At the r²SCAN level, a P substitutional on Si adjacent to a B substitutional on Si in 4H-SiC (4H polytype, charge 0, Cs symmetry, atom: the defect's P, with 4 C as neighbours) (remark: the defect has a further local mode, which wasn't calculated) shows an on-site force constant along the stiffest axis (all other atoms fixed) of 30.6 eV/Å², a self-force constant along the middle principal axis with the rest of the lattice frozen of 30.3 eV/Å² and an on-site force constant along the softest direction (all other atoms fixed) of 27.7 eV/Å².